Co4SnSe8 [F-43m] was studied in r2SCAN meta-GGA, where its heat of formation equals -0.33 eV per atom. Within r2SCAN meta-GGA, LaCo2Ni3 [Pmma] (remark: metallic, and in good metals electrons carry most of the heat) is found to have a bulk-to-shear modulus ratio of 2.08, a compressional wave velocity of 4.90 km s⁻¹, a transverse sound velocity of 2.65 km s⁻¹, an average sound velocity of 2.96 km s⁻¹, a Debye temperature of 363 K and a minimum lattice thermal conductivity of 0.96 W/(m K). Within r2SCAN meta-GGA, H6 In1 K1 Ru1 [P312, no. 149] is found to have an indium 5p occupation number per atom of 1.6, an occupied In 5p band centre relative to the VBM of -2.92 eV, a hydrogen 1s occupation number per atom of 1.1 and an occupied H 1s band centre relative to the VBM of -3.03 eV. KCaAcCl6 [P-31c] was studied in r2SCAN+rVV10, where its heat of formation equals -2.68 eV per atom.